Calculated properties

When ZnTeO4 (P2/c) is calculated with AMSET without the carriers' screening of phonons (r2SCAN's bands fitted to HSE06's, with spin-orbit coupling), the share of polar phonons in the pure crystal's scattering of holes at 900 K is 98 %, the ratio of the best axis's peak power factor with holes at 900 K by AMSET to the worst axis's at that doping is 2.5, the peak power factor with holes at 900 K by AMSET along the best axis is 3.1 μW/(cm K²), the conductivity with 10¹⁹ holes per cm³ at 900 K by AMSET is 0.00 S/cm and the mobility with 10¹⁹ holes per cm³ at 900 K by AMSET is 0.0 cm²/(V s).
We ran AMSET without the carriers' screening of phonons (r2SCAN's bands fitted to HSE06's, with spin-orbit coupling) on Sn3As3P (I213) (temperature: 900, bands: hse06, carriers: holes, doping: 19) and found that its share of polar phonons in the pure crystal's scattering of holes at 900 K is 68 %, its rate at which polar phonons scatter holes in the pure crystal at 900 K is 42.8 per ps, its conductivity with 10¹⁹ holes per cm³ at 900 K by AMSET is 50 S/cm and its Seebeck coefficient with 10¹⁹ holes per cm³ at 900 K by AMSET is 525 μV/K.